Calculated properties

crystal, system, functional, remark, result
low-density amorphous InGaZnO₄ (5.53 g/cm³), "O atom (neighbours Ga at 1.82 Å (which has 4 O), Zn at 1.89 Å (4 O), Zn at 1.90 Å (5 O)), sample 6, generated by quenching, no defect introduced", HSE06 ΔSCF on r2SCAN geometries, not checked against measurements; a learned potential made the glass, core-electron binding energy shift ΔCEBE of O 1s from the O mean in the defect-free film -0.33 eV
hexagonal GeO₂, "sulfur atom occupying an oxygen lattice site, charge 0, atom: O with 2 Ge at 1.75 Å, 3.0 Å from the defect", PBEsol ΔSCF on r2SCAN geometries, such values missed their lab check, O 1s core-electron binding energy shift (ΔCEBE) relative to the pristine lattice -0.22 eV
amorphous In-Ga-Zn-O (In:Ga:Zn = 4:2:3), "O atom (neighbours Ga at 1.81 Å (which has 4 O), Zn at 1.90 Å (4 O), Zn at 1.91 Å (4 O); 3.33 Å from the defect) at an O vacancy holding one H (charge +1; as H on metal; the missing O was bonded to 3 In and 1 Zn; nearest metals In at 1.9 Å, Zn at 2.0 Å, In at 2.5 Å, In at 3.1 Å and Zn at 3.5 Å)", LAK ΔSCF on r2SCAN geometries, "not checked against measurements; a learned potential made the glass; without the cell's charged background, about 0.2 eV higher per unit of positive charge", core-electron binding energy shift ΔCEBE of O 1s from the O mean in the defect-free film -0.06 eV
La-doped HfO2/SiO2 on Si(001), O atom (bonded to 2 Si at 1.62 to 1.82 Å and 1 La at 2.48 Å; 0.4 Å into the amorphous SiO2 from the SiO2/HfO2 interface nearest the channel's lower face) in a stack, r2SCAN ΔSCF on HSE06 geometries, atoms' shifts narrowly missed their lab check; one small model of the interface, shift in oxygen 1s binding energy from the average for atoms inside the amorphous SiO₂ layer atop the channel -0.70 eV